Calculations on a neutral P interstitial in InAl3P2As2 in Pm (32-atom cell) with GGA-PBEsol yield a computed HOMO-LUMO gap of 0.000 eV.

Calculations on the (010) face of In$_{5}$N$_{2}$As$_{2}$Sb in Cm (film 6.0 angstroms in thickness) with r2SCAN meta-GGA yield an average distance from each atom to its closest neighbor of 2.342 Å, a slab thickness between the outermost nuclei of 5.270 Å and a separation of the closest pair of atoms of 2.082 Å.

With MS1, we obtain for the (010) face of Ag$_{2}$TeS$_{2}$Se in Cmc2$_{1}$ (film 12.6 angstroms in thickness) an IP of 5.63 eV.

Calculations on Fe4NiPt5Cu2 in I4/mmm with SevenNet-0 (machine-learned potential) yield an enthalpy of formation of -0.13 eV/atom.

With r2SCAN meta-GGA, we obtain for a substitutional Ge impurity at the Si site (site 2 of 2) in barium silicide (BaSi$_{2}$) in C2/m (1 in every 16 substituted) a ΔE$_{sub}$ of -0.17 eV.

Calculations on the (100) face of ScZrIn in I4mm (film 4.9 angstroms in thickness) with HSE06 hybrid DFT yield a workfunction of 3.33 eV.

Calculations on the (0001) face of nickel monoselenide (NiSe) in P6$_{3}$/m (film 7.5 angstroms in thickness) with GAM (remark: doubtful: it includes the strain energy of another functional's geometry) yield an E$_{surf}$ of 0.24 J/m2.

With r2SCAN meta-GGA, we obtain for the (010) surface of BiIn3Se6 in P21/m (8.3 Å film) an E$_{surf}$ of 0.26 J/m2.